Computed values

When Ni on Sn's site in rutile SnO2 (P42/mnm) (charge -2, spin 1, about D2h symmetry) is calculated with HSE06, the N↑ − N↓ summed over all Ni atoms is 1.77 electrons, the N↑ − N↓ summed over all O atoms is 0.22 electrons and the N↑ − N↓ summed over all Sn atoms is 0.02 electrons.